Calculated properties

PET-OMAD-S+D3(BJ) (machine-learned potential) run on V2Se3SH2 [Cm] finished: formation energy = -0.64 eV/atom
r²SCAN+D3(BJ) run on Nb₂SSeTe₂ [P3m1], P3m1-type order, 31% pairs of dissimilar atoms finished: computed band gap = 0.00 eV
r2SCAN run on SnPd₂U₂ [P4/mbm] (remark: doubtful: it includes the strain energy of another functional's geometry) finished: formation energy = -0.45 eV/atom
HISS run on Sr2WTiO6 [C2/m], -1.6% uniaxial strain along [100] finished: computed band gap = 0.00 eV
SevenNet-0 (machine-learned potential) run on ordered Sn₀.₆Si₀.₄ [Imma] finished: lowest optical phonon at the zone centre (negative if imaginary) = 31.42 cm⁻¹
rVV10 run on W5Se2 [I4/mmm] finished: computed band gap = 0.00 eV
HSE06 run on La2SnO2 [I4/mmm] finished: bulk modulus = 58 GPa
MACE-MPA-0 (machine-learned potential) run on Sr2ZrPdO6 [Fm-3m] finished: volume = 13.6 Å³/atom